Task: estimate the r²SCAN on HSE06 geometries result for a missing B atom in h-BN (space group No. 194) (at the measured lattice, charge -2, spin 1/2, about Cs symmetry, nucleus: B with 3 N at 1.44 to 1.46 Å, 3.8 Å from the atom with the most spin, mean of 2 alike) (remark: in a test radical the isotropic part was over 25% off the all-electron value).
Answer: isotropic ¹¹B hyperfine coupling a 5.37 MHz and axial ¹¹B hyperfine coupling b (A∥ = a + 2b) 0.77 MHz

Q: What does PBEsol on HSE06 geometries give for B on C's site next to B on C's site in 4H-SiC (space group P63mc) (4H polytype, charge +1, spin 1/2, on the quasi-cubic site of C and the quasi-cubic site of C, about C1 symmetry, nucleus: B with 4 Si at 1.94 to 2.12 Å, part of the defect and with the most spin) (remark: probably depends on the cell's size)?
A: The isotropic ¹¹B hyperfine coupling a is 6.06 MHz, the axial ¹¹B hyperfine coupling b (A∥ = a + 2b) is 6.66 MHz, the quadrupole coupling eQVzz/h of ¹¹B is 2.46 MHz and the net spin on the atom (in its Voronoi cell) is 0.093 electrons.